Calculated properties

Within mBEEF, the (110) surface plane of ordered TlBr0.8I0.2 [#12] (8.9 Å slab) is found to have an ionization energy of 5.91 eV.

Within HSE, the (110) surface plane of ScInZnSe3 [#63] (11.2 Å slab) is found to have a mean distance to the nearest neighbour of 2.572 Å, a distance between the film's outermost nuclei of 10.53 Å and a shortest distance between two atoms of 2.325 Å.

Within WC, Hf substituting for Lu in M'-LuTaO4 [P2/c] (1 in 4) is found to have a net spin moment of the cell of 0.929 μB and a largest spin moment on one atom of 0.530 μB.

Within SCAN, a neutral As vacancy (site 1 of 3) in GaAl5PAs5 [R3] (24-atom cell) (remark: doubtful) is found to have a net spin moment of the cell of 1 μB.

Within vdW-DF2, Mg2Cd2ZnS5 [#44] (remark: doubtful: it includes the strain energy of another functional's geometry) is found to have a formation energy of -1.17 eV per atom.

Within r²SCAN, Mg3RuPd2InGe2 [#38] is found to have a density of 7.091 g/cm³, a mean distance to the nearest neighbour of 2.635 Å, a lattice constant a of 3.231 Å, a lattice constant b of 12.65 Å, a lattice constant c of 7.410 Å and a mean distance from Ge to its 4 nearest neighbours of 2.590 Å.

RuCuAl3 [#107] was studied in MACE-MPA-0 (machine-learned potential) (remark: without LO-TO splitting), where its highest zone-center phonon equals 386 cm⁻¹.

Y5TeSe5 [#12] was studied in SevenNet-0 (machine-learned potential), where its lowest optical phonon at the zone centre (negative if imaginary) equals 38.26 cm⁻¹.

The (110) surface plane of ordered Hf0.5Zr0.5Ga [#109] (4.1 Å slab) was studied in LDA (remark: doubtful), where its work function equals 4.72 eV.

A neutral tin antisite on the bismuth site (SnBi) in La3Sn4Bi [#140] (32-atom simulation cell, with respect to the elemental phases) was studied in r2SCAN+rVV10 (remark: doubtful: it includes the strain energy of another functional's geometry), where its formation energy equals 0.36 eV.

Within MS-PBEl, Pd2ZnIn [Fm-3m] is found to have a density of states within about 0.4 eV of the Fermi level of 0.348 states/eV per atom.

Within r2SCAN+D3(BJ), a neutral S vacancy (site 5 of 6) in TiMo3S6Te2 [P1] (24-atom cell) is found to have a density of states within about 0.4 eV of the Fermi level of 0.487 states/eV per atom.